Calculated properties

RPA@r2SCAN predicts that hexagonal Cd2 Sc1 (No. 191) (remark: doubtful: it includes the strain energy of another functional's geometry) has a ΔHf of -0.2 eV atom⁻¹. PBEsol predicts that AgBiF4 (P4/mmm) has a ΔHf of -1.9 eV atom⁻¹. HSE06 predicts that orthorhombic Ag2 Cu6 Ge1 (No. 44) has a ΔHf of 0.1 eV atom⁻¹. PBEsol gives La5YO9 (P3m1) a ΔHf of -3.5 eV atom⁻¹. optPBE-vdW predicts that orthorhombic Ag1 Au1 Ba1 Se2 (No. 67) has a ΔHf of -0.9 eV atom⁻¹. PET-MAD-S 1.6 (machine-learned potential) predicts that tetragonal Ag1 Cl2 Li1 (No. 115) has a ΔHf of -1.3 eV atom⁻¹. LDA gives Ag4TiS4 (I-42m) (remark: doubtful: it includes the strain energy of another functional's geometry) a ΔHf of -0.5 eV atom⁻¹. LDA gives hexagonal tantalum tetraboride (TaB4) (No. 194) a ΔHf of -0.3 eV atom⁻¹. PBEsol+D3(BJ) predicts that tetragonal Au4 Br1 Cl1 K4 Rb2 (No. 119) (remark: doubtful: it includes the strain energy of another functional's geometry) has a ΔHf of -0.7 eV atom⁻¹. r2SCAN predicts that monoclinic In1 N6 Sc2 Y3 (No. 12) has a ΔHf of -1.6 eV atom⁻¹. HSE06+D3(BJ) gives LiSeO3F (C2/m) a ΔHf of -1.3 eV atom⁻¹. r2SCAN+rVV10 predicts that tetragonal Al1 Cu1 Ti2 (No. 123) has a ΔHf of -0.3 eV atom⁻¹. SCAN+rVV10 predicts that tetragonal Ge1 Mg1 S4 Tl2 (No. 121) has a ΔHf of -0.8 eV atom⁻¹. LDA predicts that Ti4WIn3 (P4/mmm) (remark: doubtful: it includes the strain energy of another functional's geometry) has a ΔHf of -0.2 eV atom⁻¹. r2SCAN+D3(BJ) gives monoclinic K1 Na2 O3 P1 S1 (No. 8) (remark: doubtful: it includes the strain energy of another functional's geometry) a ΔHf of -2.1 eV atom⁻¹. HSE06 gives rhombohedral Bi1 Cs1 S2 (No. 166) a ΔHf of -0.8 eV atom⁻¹.